Calculated properties

crystal	symmetry	system	theory	remark	result
reaction RhF6* → RhF5* + F* on Si-terminated MnP-type RhSi(011) (axes b < a < c) precovered with 3.8 N(CH3)2 per nm²	-	surface cell area 1.58 nm²	r²SCAN+rVV10//rev-vdW-DF2	the same calculation in rev-vdW-DF2 missed its lab check on clean surfaces' barriers; the layer rearranges into a higher form than its reference, and a lower one may exist	activation barrier from the adsorbed reactant 0.30 eV
tetragonal (P42/nmc) HfO2 with La on 6.25% of the cation sites and V on 6.25% of the cation sites	-	stress-free, one quasi-random Hf28La2V2O64 cell	r²SCAN+rVV10	the tetragonal cell is distorted, and is tetragonal only on average	effective coordination number of O 3.0; mean bond length of O 2.090 Å
oxygen vacancy (V_O) close to the interface of indium-terminated InP(001) with Al<sub>2</sub>O<sub>3</sub>	-	2.5 Å into the amorphous Al2O3 from interface 1, the upper cation-terminated (001) face of InP against Al2O3, at a site bonded to 3 Al	HISS	one site in one model; shallow levels aren't counted; includes a wider rearrangement of the stack; a lower structure may be missing	stable charge across the gap of InP 2 e
hexagonal tantalum disilicide	P6<sub>2</sub>22	calcium diffusion via vacancies, substituting for Si, as a complex with a vacant Si site	PBEsol on r²SCAN geometries	not checked against measurements; activation energies built on it missed their lab check	migration barrier (along [001]) 2.08 eV; upper bound on the migration barrier (in all three dimensions) 2.31 eV; top of the highest hop in which the guest moves (above the lowest guest-vacancy pair) 1.89 eV
surface-fluorinated monoclinic HfO<sub>2</sub>(-111) (F areal density 18.3 nm⁻²)	-	one impact of a neutral 50 eV Ne atom, normal incidence, aim point 0.1 Å from the highest-lying Hf, line–atom distances 0.54 Å (F, 1.8 Å above top) and 0.10 Å (Hf, at top), 0 K slab	r²SCAN molecular dynamics	not checked against measurements; one trajectory, not a mean	number of the slab's bonds left broken (between the atoms that remain, after relaxing) 5; number of new bonds in the slab (between the atoms that remain, after relaxing) 6
bare amorphous Al2O3	-	reaction AlCl3(py)2* + 3 H* (on O) → Al vacancy holding 3 H + AlCl3(py)2(g) (py = pyridine) at a top Al atom (originally bonded to 3 O), 1.11 nm² cell	RPBE//r²SCAN+rVV10	not checked against measurements; a state may be metastable; crowded by its periodic images; one patch of a glass that a learned potential made	desorption energy of the etch product 0.27 eV
bare NiSi(010), in the setting Pnma, whose b is the shortest axis	-	O atom (bonded to C and Si, and to Ni of the surface) of intact adsorbed Si(OEt)4, coverage 0.44 per nm²	RPBE ΔSCF on r²SCAN+rVV10 geometries	not checked against measurements; the thin slab distorts; the surface is metastable, as it has a lower form	core-level O 1s binding-energy shift (relative to O bonded to C and Si in gaseous Si(OEt)4, after adding the adsorbate-free surface's work function) 0.41 eV
Mo(NH<sub>3</sub>)P(PF<sub>3</sub>)<sub>3</sub>* → MoP(PF<sub>3</sub>)<sub>3</sub>* + NH<sub>3</sub>* on the Mo/N-terminated β-Mo<sub>2</sub>N(001) surface	-	-	harmonic transition-state theory on rev-vdW-DF2	this method missed its lab check on barriers; the program warned about an electronic state	log10 of the backward rate constant in s⁻¹ (300 °C, per site at unit coverages) 1.9
SiGe:S (F-43m, N_S = 7.3×10²⁰ cm⁻³, 3.12% of Si sites)	-	ordered alloy at its undoped r2SCAN lattice constants, regularly spaced neutral dopants with local -43m symmetry, without spin-orbit effects	r2SCAN	not checked against measurements; another form is close in energy, and other methods may prefer it; its carriers are neither clearly free nor bound; the conduction band edge is ill-defined	shift on doping of the lowest level into which the conduction band edge splits -0.279 eV; spectral weight of the lowest level into which the conduction band edge splits 39 %; shift on doping of the second-lowest level into which the conduction band edge splits 0.002 eV; spectral weight of the second-lowest level into which the conduction band edge splits 26 %; shift on doping of the third-lowest level into which the conduction band edge splits 0.195 eV; spectral weight of the third-lowest level into which the conduction band edge splits 33 %
[Ge(H<sub>2</sub>PO<sub>4</sub>)(OH)(H<sub>2</sub>O)](aq)	-	trigonal pyramidal, singlet, ligand bound by 1 phosphoryl O, protonated at phosphoryl O ×2; ligand, in any protonation state: phosphate	B3LYP-D4/C-PCM with 12 explicit outer waters	-	mean bond length from Ge to the ligand's phosphoryl O 1.944 Å; mean bond length from Ge to hydroxide 1.861 Å; mean bond length from Ge to water 2.135 Å; number of hydrogen bonds donated to the outer waters 4; number of hydrogen bonds accepted from the outer waters 5
hexafluorobutadiene adsorbed on bare Al(111)	-	coverage 0.91 per nm², intact	r²SCAN+rVV10	at best metastable, as a reacted form is lower in r2SCAN+rVV10	deformation energy of the surface 0.15 eV; deformation energy of the adsorbate 3.44 eV; interaction energy of the deformed adsorbate and surface -4.71 eV; nonlocal dispersion term of the adsorption energy -0.38 eV
5.8 HBr nm⁻² on initially bare hexagonal La<sub>2</sub>O<sub>3</sub>(0001)	-	removal of one surface atom as H2O(g), 1.20 nm² surface cell	rev-vdW-DF2//r²SCAN+rVV10	not checked against measurements; a rebuilt layer, which a real surface needn't reach; an upper bound	removal energy (at the easiest site found, with any ligands taken from the surface) 0.93 eV
SiO2 on Si0.75Ge0.25(001) strained to Si	-	O atom (bonded to 2 Si at 1.60 to 1.64 Å with an angle of 150°; 3.0 Å from the defect's centre; 4.2 Å into the amorphous SiO2 from the interface) at interstitial H (charge -1; 4.5 Å into the amorphous SiO2 from the interface) in a stack	HSE06	one small model of the interface; the alloy is an ordered stand-in	intrinsic-atomic-orbital (IAO) charge of O (ground state) -0.93 e
dimer-reconstructed Ge(100)-(2×1) surface with each dimer atom capped by one H	-	etch step (*Ge)2(*GeH)GeF + F(g) → (*Ge)(*GeH)GeF2 + *Ge• (F• breaking the Ge-Ge back bond), 1.28 nm² surface cell	r²SCAN+rVV10	this method missed its lab check on barriers; a barrierless path may exist; a lower path may exist; its electronic state is in doubt; semilocal DFT tends to lower or remove radicals' barriers; the etchant has already bound at the start; the saddle may be that of another motion	activation barrier (from the start of the path) 0.07 eV; transition-state energy (relative to the separated reactants) -2.89 eV
Ga-Zn-O in the amorphous phase (Ga:Zn at. ratio 1:1)	-	Zn atom (bonded to 4 O; 3.92 Å from the defect) at an O vacancy holding two H (charge 0; as two H on metals; the missing O was bonded to 2 Ga and 1 Zn; nearest metals Ga at 1.7 Å, Ga at 2.9 Å, Ga at 3.1 Å, Zn at 3.6 Å and Ga at 3.7 Å)	r2SCAN	not checked against measurements; a learned potential made the glass; includes a lasting rearrangement of the glass; with the core hole its sign may differ	initial-state Zn 1s binding-energy shift (relative to its element's mean in the defect-free film) 0.13 eV; initial-state Zn 1s binding-energy shift (relative to the same atom without the defect) 0.36 eV
zinc-blende SiGe	F-43m	C on Si's site next to interstitial H, an ordered alloy, net spin 1 μB at charge 0 and 0 μB at charge -1, in a metastable form at charge -1	DD-r²SCAN	the same atoms are lower as another defect; from an extrapolated curve; such barriers missed their lab check, and real ones can be far lower	classical capture barrier from the configuration-coordinate curves (hole capture at charge -1) 0.47 eV
In-Ga-O in the amorphous phase (In:Ga at. ratio 2:1)	-	In atom (bonded to 5 O; 2.50 Å from the defect) at interstitial H (charge -1; as H on metal; nearest metals Ga at 1.5 Å, In at 2.5 Å, Ga at 2.6 Å, Ga at 3.1 Å and In at 3.4 Å)	r2SCAN	not checked against measurements; a learned potential made the glass; usually not the lowest form at this charge; includes a lasting rearrangement of the glass; without the cell's charged background, about 0.2 eV higher per unit of positive charge; with the core hole its sign may differ	initial-state In 1s binding-energy shift (relative to its element's mean in the defect-free film) 0.05 eV; initial-state In 1s binding-energy shift (relative to the same atom without the defect) 0.04 eV
zinc blende boron arsenide	-	vacancy–silicon complex (V<sub>B</sub>–Si<sub>As</sub>), energetically preferred configuration in each charge state	DD-r²SCAN	not checked against measurements	relaxation volume (charge -2, Fermi level at the valence band top) -4.3 Å³; relaxation volume (charge -2, Fermi level at the conduction band bottom) -2.2 Å³; slope of the formation energy with tensile biaxial strain in the (001) plane (charge -2, Fermi level at the valence band top) 59 meV/%; slope of the formation energy with tensile strain under uniaxial stress along [110] (charge -2, Fermi level at the valence band top, minimum over orientations) -37 meV/%; slope of the formation energy with tensile strain under uniaxial stress along [110] (charge -2, Fermi level at the valence band top, maximum over orientations) 95 meV/%
gas-phase dissociative ionization e⁻ + CrO2Et2 → Cr(O)Et2⁺ (rearranged) + O + 2 e⁻	-	-	r²SCAN-D4//ωB97X-D3(BJ)	not checked against measurements; the double hybrid and the other functionals disagree	thermochemical threshold energy at 0 K 12.81 eV
cubic niobium monocarbide	Fm-3m	osmium diffusion via vacancies, substituting for C, as a complex with a vacant C site	PBEsol on r²SCAN geometries	not checked against measurements; the ideal crystal is unstable in this method; activation energies built on it missed their lab check	migration barrier (in all three dimensions) 2.30 eV; top of the highest hop in which the guest moves (above the lowest guest-vacancy pair) 1.11 eV
hydroxylated α-cristobalite SiO<sub>2</sub>(101) (single silanols, 4.9 OH/nm²)	-	C atom (in a molecule with no bond to the surface; bonded to 2 H, N and C; one of 4 alike) of intact adsorbed Hf(NEtMe)4, surface concentration Γ = 0.61 nm⁻²	HSE06 ΔSCF on r²SCAN+rVV10 geometries	not checked against measurements; at best metastable, as a reacted form is lower	core-level C 1s binding-energy shift (relative to C bonded to 2 H, N and C in gaseous Hf(NEtMe)4) 0.09 eV
Si-on-Hf substitution near the interface between an orthorhombic Hf<sub>0.5</sub>Zr<sub>0.5</sub>O<sub>2</sub>(100) overlayer and amorphous SiO<sub>2</sub>	-	6.3 Å on the Hf<sub>0.5</sub>Zr<sub>0.5</sub>O<sub>2</sub> (orthorhombic) side of interface 1, site bonded to 7 oxygen atoms	HISS	one site in one model; involves a charge at which the stack's own anions bond to each other; the same calculation in HSE06 missed its lab check	effective correlation energy U (charge +1) -0.39 eV
MgF2	P42/mnm	rutile-type structure, in shear on (110) along [001], other stresses relaxed	HSE06 on r²SCAN geometries	the same calculation in r2SCAN missed its lab check	ideal shear strength (estimated at r2SCAN's peak strain) 10.6 GPa
Ga-Zn-O in the amorphous phase (Ga:Zn at. ratio 2:1)	-	Ga atom (bonded to 4 O at 1.83 to 1.88 Å), pristine, quenched model 6	r²SCAN with semicore states	such values missed their lab check; a learned potential made the glass	quadrupole coupling C_Q of ⁷¹Ga -23.4 MHz
(Be, Zr)-codoped w-GaN with Be on 4.17% and Zr on 4.17% of cation sites	-	zero pressure, single Ga<sub>44</sub>Be<sub>2</sub>Zr<sub>2</sub>N<sub>48</sub> SQS realization, uniform (no nucleation or domain walls) switching through the layered hexagonal structure	PBEsol	the same calculation in r2SCAN+rVV10 missed its lab check; real films switch at far lower fields	intrinsic coercive field from the path's steepest slope (forward) 33.1 MV/cm; intrinsic coercive field from the path's steepest slope (backward) 32.6 MV/cm
In-Ga-O in the amorphous phase (In:Ga at. ratio 1:5)	-	Ga atom (with a share of the trapped electrons; neighbours O at 1.85, 1.86 and 1.90 Å; nearest metal In at 2.60 Å; 3.16 Å from the defect) at interstitial H (charge -1; as a hydroxyl; nearest metals Ga at 2.6 Å, In at 2.7 Å, Ga at 2.8 Å, Ga at 2.9 Å and Ga at 3.2 Å)	r2SCAN	such values missed their lab check; a learned potential made the glass; metals trap two of the electrons, and in HSE06 such forms are almost never as stable as charge +1; includes a lasting rearrangement of the glass	quadrupole coupling C_Q of ⁷¹Ga -16.5 MHz; field-gradient asymmetry η 0.88
H adsorbed on clean Ag(111), coverage 6.9 nm⁻²	-	removal of one surface atom as Ag(g), 0.86 nm² surface cell	RPBE//r²SCAN+rVV10	not checked against measurements; an upper bound	removal energy (at the easiest site found, with any ligands taken from the surface) 2.46 eV
AlSb	F-43m	P on Al's site, charge +1, 1 unpaired electron, no free-carrier scattering, 1e20 defects/cm³	PBEsol (partly with r²SCAN force constants) + T-matrix and Boltzmann transport	the same calculation in r2SCAN missed its lab check on dopants that give free carriers; leaves out scattering by the defect's spin or reorientation; from a small supercell, whose images affect the defect strongly	lattice thermal conductivity at 300 K (with only the defect's mass change) 40.6 W/(m K)
isolated iridium adatom on the (111) surface of gold subjected to 1.5% tensile biaxial strain	-	-	transition-state theory on PBEsol with r²SCAN+rVV10's prefactor	not checked against measurements; functionals disagree on its spin; the prefactor is assumed, and may be tenfold off	rate per path of exchange with a surface atom (25 °C) 1.2 s⁻¹; rate per path of exchange with a surface atom (100 °C) 350 s⁻¹; rate per path of exchange with a surface atom (250 °C) 240000 s⁻¹; rate per path of exchange with a surface atom (400 °C) 8.7e+06 s⁻¹
C_i near the SiO<sub>2</sub>/4H-SiC(11-20) interface	-	2.5 Å deep in a-SiO<sub>2</sub> from interface 2, coordination 2 O + 1 Si (q = +2), 2 O + 1 Si (q = -2)	TASK	one site in one model; includes a wider rearrangement of the stack; its rebonding leaves an atom further out short of a bond; the same calculation in HSE06 missed its lab check	effective correlation energy U (charge -1) 0.32 eV
Ge-O bond breaking by OH⁻(aq) in GeO<sub>2</sub> modeled as a Ge(OH)<sub>3</sub>-OGe(OH)<sub>3</sub> cluster	-	with 4 extra explicit water molecules and 1 M etchant, via an associative route	PBE0-D3(BJ)/SMD//B3LYP-D4	this method missed its lab check; the change with temperature is unreliable	log10 of the Eyring rate per bond in s⁻¹ (80 °C, 1 mol/L of etchant) 7.9
β-Si<sub>3</sub>N<sub>4</sub>(0001) with a NH<sub>2</sub> coverage of 6.0 nm⁻² and a NH coverage of 6.0 nm⁻²	-	etch step (*N)SiF3 + HCl(g) + H2O(g) → *NH + H2O(g) + SiClF3(g) (HCl breaking the last Si-N back bond, with H2O as the proton's relay; once the site has reacted with 2 HF; the site also has a dative bond), 1.50 nm² surface cell	ωB97M-V//r²SCAN+rVV10 with a CCSD(T) cluster correction	not checked against measurements; other bonds change too; the reference surface relaxed to a lower form	reaction energy (from the separated reactants to the separated products) 0.00 eV